Calculated properties

Compound, Symmetry, Case, Theory, Remark, Result
the reaction CH3CH2CH2C* → CH3CH2CHC* + H* on Si-terminated CoSi2(111), -, -, harmonic transition-state theory on RPBE//rev-vdW-DF2, -, "log10 of the forward rate constant in s⁻¹ (200 °C) 6.0; log10 of the forward rate constant in s⁻¹ (300 °C) 7.3; log10 of the forward rate constant in s⁻¹ (400 °C) 8.2; log10 of the backward rate constant in s⁻¹ (300 °C, per site at unit coverages) 5.4"
the gas-phase dissociative ionization e⁻ + Al(O)Me → AlMe⁺ + O + 2 e⁻, -, -, ωB97M-V//ωB97X-D3(BJ), not checked against measurements, thermochemical threshold energy at 0 K 12.87 eV
"pyrrolidine adsorbed on hydroxylated α-Al2O3(0001), with 15.3 bridging OH per nm²", -, molecularly adsorbed at 0.73 per nm², ωB97M-V//r²SCAN+rVV10, not checked against measurements, adsorption energy (negative if bound) -0.70 eV
"Hf0.5Zr0.5O2:Al,F (P21/c monoclinic) with 12.5% cation-site Al and 6.25% anion-site F", -, "zero pressure, one Hf14Zr14Al4O60F4 SQS", r2SCAN meta-GGA, not checked against measurements, computed band gap (counting any defect levels) 4.48 eV
solid Nb2(C6H7P)4Cl8 (C6H7P has SMILES Pc1ccccc1), -, "crystal type: molecular, space group: Pbca, formula units per cell: 4", rev-vdW-DF2, -, mean Nb-Cl bond length 2.536 Å; mean Nb-P bond length 2.627 Å; mean bridged Nb-Nb distance 2.785 Å; shortest intermolecular Cl-H contact 2.63 Å; shortest intermolecular C-H contact 2.70 Å; shortest intermolecular H-H contact 2.17 Å
bare (0001) face of ruthenium, -, "reaction AlMe2(OiPr) → C5H12AlO* + H* (by C-H scission; AlMe2(OiPr) = isopropoxodimethylaluminium), A = 1.01 nm² per cell", RPBE//r²SCAN+rVV10, not checked against measurements, reaction energy (from the separated reactants to the adsorbed products) -1.06 eV
vitreous HfSiO4, -, "one H2O molecule, TS geometry at one supercell's bottleneck, centred 1.37 Å from the nearest atom of the empty host, with a closest H–O contact of 1.70 Å", r²SCAN+rVV10, "a learned potential made the glass; bonds of the glass change; for the intact gas, which may also react with the glass; the barrier is only a lower bound for its path", harmonic wavenumber of the guest with the glass held still (7th highest mode) 400 cm-1; harmonic wavenumber of the guest with the glass held still (8th highest mode) 330 cm-1
K3Hg11, "Immm, no. 71", "structure optimized with r2SCAN, axes chosen so that c > b > a", r2SCAN meta-GGA, -, ballistic conductance per area (across the (111) plane) 0.267 ×10¹⁵ S/m²
Ta2AlC, P63/mmc, Co on Ta's site, PBEsol on r²SCAN geometries, -, magnetic moment of Co 0.37 μB
"Mo(CO)6 adsorbed on Ge(100)-(2×1), with one Cl on each dimer atom", -, "coverage 0.78 per nm², intact", RPBE-D3//r²SCAN+rVV10, not checked against measurements, adsorption energy (negative if bound) -0.30 eV
"dehydrated amorphous SiO2 with 1.4 free OH groups per nm² and strained, exposed Si atoms", -, "MoCl5 adsorbed on a full inhibitor layer of butanethiol (bound by BuSH → C4H9S* + H*; 0.7 per nm²), A = 1.45 nm² per cell", HSE06-D3(BJ)//r²SCAN+rVV10, not checked against measurements; one patch of a glass that a learned potential made; the slab has a lower form, molecular adsorption energy (negative if bound) -1.04 eV
clean GaN(000-1)-2×2 with Ga adatoms, -, "reaction NH3(g) → NH2* + H* (dissociative adsorption; NH2 goes to the Ga adatom and H to the N rest atom) at an adatom and the nearest rest atom (bare Ga and bare N), 1.05 nm² cell", transition-state theory on RPBE//r²SCAN+rVV10, r2SCAN+rVV10 missed its lab check on barriers, "log10 of the rate constant of crossing the barrier in s⁻¹ (from the adsorbed state, 700 °C) 11.7; log10 of the rate constant of crossing the barrier in s⁻¹ (from the adsorbed state, 900 °C) 11.8; log10 of the rate constant of crossing the barrier in s⁻¹ (from the adsorbed state, 1100 °C) 11.9"
wurtzite-type AlN containing O at 12.5% of anion sites and charge-balancing cation vacancies at 4.17% of cation sites, -, "no applied stress or strain, modeled with an Al46N42O6 cell", r²SCAN+rVV10, -, mean Bader charge of Al 2.51 e; mean Bader charge of N -2.50 e; mean Bader charge of O -1.74 e
elementary step CNH2* → NH2* + C* on the silicon-terminated (011) surface of IrSi (indexed with b < a < c), -, -, optB88-vdW//rev-vdW-DF2, not checked against measurements, reaction energy (each species adsorbed separately) 0.60 eV
gas-phase reaction SiBr2Cl2 → SiBr2Cl + Cl, -, -, a collision-limit estimate on ωB97M-V//PBE0-D3(BJ) with Lindemann falloff, not checked against measurements, "log10 of an upper bound on the rate constant in s⁻¹ (300 °C, in 100 Pa of N2) -24.1"
amorphous HfO2 with 6.7 OH per nm², -, "tetrakis(ethylmethylamido)hafnium adsorbed on a full inhibitor layer of aniline (bound by aniline + OH* → C6H6N* + H2O; 4.2 per nm²), less one molecule per cell,, 1.19 nm² cell", transition-state theory on HSE06-D3(BJ)//r²SCAN+rVV10, not checked against measurements; crowded by its periodic images; one patch of a glass that a learned potential made; with estimated vibrations, Arrhenius activation energy of molecular desorption (250 °C) 0.92 eV; log10 of the rate constant of molecular desorption in s⁻¹ (150 °C) 9.4; log10 of the rate constant of molecular desorption in s⁻¹ (250 °C) 11.6; log10 of the rate constant of molecular desorption in s⁻¹ (350 °C) 13.0